Simulation summary

compound	symmetry	functional	bulk elastic modulus [GPa]	lab value
CdHfO2Se	P4/mmm	PET-OMat-S (machine-learned potential)	99	-
WTiSSe3	P3m1	GFN1-xTB (tight binding)	54	-
Se	R-3	r²SCAN+D3(BJ)	14	Se (P3121): bulk modulus 7.9 GPa (298 K, isothermal, crystalline)
ScAgF4	R-3m	SevenNet-0 (machine-learned potential)	73	-